Computed values

Q: What does DFT (r2SCAN) give for Zn7Al [I4/mmm]?
A: The average QTAIM charge of Zn is -0.11 e and the average QTAIM charge of Al is 0.75 e.

Task: estimate the DFT (r2SCAN) result for Ni3GeP [Cm].
Answer: average QTAIM charge of Ni 0.07 e, average QTAIM charge of Ge 0.13 e and average QTAIM charge of P -0.33 e

Task: estimate the DFT (r2SCAN) result for Ga2Au8Sc [C2/m].
Answer: average QTAIM charge of Sc 1.73 e, average QTAIM charge of Au -0.40 e and average QTAIM charge of Ga 0.76 e

Task: estimate the r²SCAN+rVV10 result for Sc2AcTl3Te6 [C2/m].
Answer: average QTAIM charge of Tl 0.48 e, average QTAIM charge of Sc 1.70 e, average QTAIM charge of Ac 1.88 e and average QTAIM charge of Te -1.12 e

Task: estimate the DFT (r2SCAN) result for CaAs2O6 [P-31m].
Answer: average QTAIM charge of Ca 1.69 e, average QTAIM charge of As 2.88 e and average QTAIM charge of O -1.24 e

Task: estimate the r²SCAN+rVV10 result for Bi14Rh3 [Fddd].
Answer: average QTAIM charge of Rh -0.62 e and average QTAIM charge of Bi 0.13 e

Q: What does DFT (r2SCAN) give for In4Pt4Ba [P42/nmc]?
A: The average QTAIM charge of Ba is 1.41 e, the average QTAIM charge of Pt is -1.05 e and the average QTAIM charge of In is 0.70 e.

Task: estimate the DFT (r2SCAN) result for Ac2MgRhO6 [P21/c].
Answer: average QTAIM charge of Mg 1.76 e, average QTAIM charge of Rh 1.58 e, average QTAIM charge of Ac 2.28 e and average QTAIM charge of O -1.32 e

Q: What does DFT (r2SCAN) give for TiCuTlSe3 [P21/m]?
A: The average QTAIM charge of Tl is 0.62 e, the average QTAIM charge of Cu is 0.35 e, the average QTAIM charge of Ti is 1.71 e and the average QTAIM charge of Se is -0.89 e.

Task: estimate the r²SCAN+rVV10 result for RbZnAlAs2 [Cmme].
Answer: average QTAIM charge of Rb 0.80 e, average QTAIM charge of Zn 0.39 e, average QTAIM charge of Al 2.02 e and average QTAIM charge of As -1.61 e

Task: estimate the DFT (r2SCAN) result for Rh2O3 [R-3c].
Answer: average QTAIM charge of Rh 1.38 e and average QTAIM charge of O -0.92 e

Task: estimate the DFT (r2SCAN) result for InAu6La2 [P-3m1].
Answer: average QTAIM charge of La 1.72 e, average QTAIM charge of Au -0.68 e and average QTAIM charge of In 0.61 e

Q: What does r²SCAN+U give for Li6MnFeC2O14P2 [Pm]?
A: The average QTAIM charge of Li is 0.91 e, the average QTAIM charge of Mn is 1.57 e, the average QTAIM charge of Fe is 1.51 e, the average QTAIM charge of C is 2.35 e, the average QTAIM charge of P is 3.87 e and the average QTAIM charge of O is -1.50 e.

Task: estimate the DFT (r2SCAN) result for Ga3Cu8Ca3 [C2/m].
Answer: average QTAIM charge of Ca 1.37 e, average QTAIM charge of Cu -0.43 e and average QTAIM charge of Ga -0.23 e

Q: What does DFT (r2SCAN) give for Sn4Au3Ba2Ge [P-4m2]?
A: The average QTAIM charge of Ba is 1.31 e, the average QTAIM charge of Au is -1.04 e, the average QTAIM charge of Sn is 0.24 e and the average QTAIM charge of Ge is -0.44 e.

Task: estimate the DFT (r2SCAN) result for TcSr2LiN4 [P21/m].
Answer: average QTAIM charge of Li 0.88 e, average QTAIM charge of Sr 1.52 e, average QTAIM charge of Tc 1.90 e and average QTAIM charge of N -1.46 e